Q: What does r2SCAN+rVV10 give for the etch step (*Ge)2(*GeH)Ge(OCH3) + HCl(g) → (*Ge)2GeCl(OCH3) + *GeH2 (HCl breaking the Ge-Ge dimer bond) on dimerized Ge(100)-(2×1) with one terminal Ge-H bond per dimer atom (1.28 nm² cell)?
A: The Ge-Cl distance at the transition state (a bond that the reaction forms) is 3.17 Å, the Ge-H distance at the transition state (a bond that the reaction forms) is 1.76 Å, the chlorine–hydrogen separation in the transition state for the bond that breaks is 1.83 angstrom, the scissile Ge–Ge bond length in the transition-state geometry is 3.14 angstrom and the lower limit of the transition-state imaginary vibrational frequency is 715 cm⁻¹.